{"formula": "Sn3Se2Te4", "sg": "P3m1", "xc": "r²SCAN+rVV10", "near-Fermi-level density of states (DOS, window half-width ≈ 0.2 eV) [states/eV per atom]": 0.471}